Formula, Symmetry, Method, Bulk modulus K [GPa]
Sc₈In₂AlGa, #44, DFT-PBEsol, 74